formula  case  theory  remark  C_Q (e²qQ/h) of ⁷¹Ga [MHz]
amorphous 3:1:1 indium-gallium-zinc oxide  Ga atom (bonded to 5 O at 1.85 to 2.16 Å), quenched structure 2, no defects  LAK on r²SCAN geometries  such values missed their lab check; a learned potential made the glass  -16.3
amorphous 4:1:1 indium-gallium-zinc oxide  Ga atom (bonded to 5 O; 3.21 Å from the defect) at an O vacancy holding one H (charge +1; as H on metal; the missing O was bonded to 2 In and 2 Ga; nearest metals Ga at 1.8 Å, Ga at 2.0 Å, In at 2.3 Å, In at 2.4 Å and Ga at 3.4 Å)  LAK on r²SCAN geometries  such values missed their lab check; a learned potential made the glass  26.0